DFT results

* [Cu(C3H4N2)(H2O)2]+ in water, distorted T-shaped, singlet, ligand bound by 1 ring N, protonated at ring N; ligand, in any protonation state: imidazole: B3LYP-D4/C-PCM with no outer waters length of the bond between Cu and the ring N of the ligand 1.906 angstrom, shortest Cu–O_w bond distance 1.976 angstrom, longest Cu–O(aqua) distance 2.325 angstrom
* Cu(C3H3N2)2⁻ (aq), linear, singlet, ligand bound by 2 ring N; ligand, in any protonation state: pyrazole: B3LYP-D4/C-PCM with no outer waters length of the bond between Cu and the ring N of the ligand 1.877 angstrom